Calculated properties

At the ωB97X-D3(BJ) level, gaseous B2Br4⁺ (doublet, cation of: diboron tetrabromide) shows a bond length between B and Br of 1.834 angstrom and a B-B internuclear distance of 1.845 angstrom.